formula; space group; case; theory; remark; result
zinc-blende ZnS; F-43m; Al on Zn's site next to a vacancy of Zn, in the lowest form on its migration path; PBEsol; not checked against measurements; "relaxation volume (charge -1, Fermi level at the valence band top) -10.5 Å³; relaxation volume (charge -1, Fermi level at the conduction band bottom) -19.3 Å³"
adsorbate-free Co(0001); -; "C atom (bonded to 2 H and 2 C; one of 2 alike) of intact adsorbed BuOH, coverage 1.19 per nm²"; RPBE ΔSCF on r2SCAN+rVV10 geometries; "its lab check passed, but had no case like this; the hole is probably overscreened in this small cell"; core-level C 1s binding energy (from the Fermi level, calibrated to one measured line) 285.01 eV
monoclinic ordered Ga0.125Al0.875N; Cm; Mg incorporated on the Al sublattice (Mg_Al), an ordered alloy, on the 2a site with 4 N neighbours at a mean 1.90 Å; DD-RSH-CAM; "a further charge may be stable; this method missed its lab check"; highest stable charge 1 e
reaction AlH3(N(CH3)3)* → AlH3* + N(CH3)3* on Al-terminated Al3Ti(110) precovered with 10.0 Cl per nm²; -; 1.4 nm² cell; optB88-vdW//rev-vdW-DF2; "the same calculation in rev-vdW-DF2 missed its lab check on clean surfaces' barriers; the surface itself rearranges; an adsorbed state may be short-lived; it may split as it lands; the layer has a lower arrangement that the search missed; the barrier may be too high, as the path starts above the reactants' lowest state; the saddle has no imaginary mode on a rigid slab; the layer rearranges into a higher form than its reference, and a lower one may exist; may include a further rebuilding of the surface"; activation barrier from the adsorbed reactant 1.98 eV
cleavage of CH3C(CH)CH2* into CH3C(CH)CH* and H* on the Al/Cu-terminated (101) surface of θ-phase CuAl2; -; -; harmonic transition-state theory on optB88-vdW//rev-vdW-DF2; "the same calculation in rev-vdW-DF2 missed its lab check on barriers; the surface itself rearranges"; "log10 of the forward rate constant in s⁻¹ (200 °C) 0.9; log10 of the forward rate constant in s⁻¹ (300 °C) 3.1; log10 of the forward rate constant in s⁻¹ (400 °C) 4.6; log10 of the backward rate constant in s⁻¹ (300 °C, per site at unit coverages) 4.5"
CH2CCHC(CH2)OH adsorbed on Ni/Si-terminated NiSi(010) (axes b < a < c); -; -; detailed balance with unit sticking on optB88-vdW//rev-vdW-DF2; the same calculation in rev-vdW-DF2 missed its lab check on binding energies; "log10 of the desorption rate constant in s⁻¹ (200 °C) -15.6; log10 of the desorption rate constant in s⁻¹ (300 °C) -9.4; log10 of the desorption rate constant in s⁻¹ (400 °C) -5.1"
a-InGaO (In:Ga = 1:2); -; "O atom (bonded to 3 Ga; 2.70 Å from the defect) at an O vacancy holding one H (charge +1; as H on metal; the missing O was bonded to 1 In and 3 Ga; nearest metals Ga at 1.9 Å, Ga at 1.9 Å, Ga at 2.4 Å, In at 2.7 Å and Ga at 3.2 Å)"; HSE06 on r2SCAN geometries; "such values missed their lab check; a learned potential made the glass"; quadrupole coupling C_Q of ¹⁷O 6.37 MHz
tetragonal niobium trialuminide; I4/mmm; Sc incorporated on the Al sublattice (Sc_Al), the lowest of the inequivalent sites, rich limits set by the pure elements or spontaneous vacancies, ignoring other compounds; r2SCAN; not checked against measurements; "solution energy (Nb-rich, Sc from bulk Sc) 0.00 eV; solution energy (Al-rich, Sc from bulk Sc) 0.64 eV"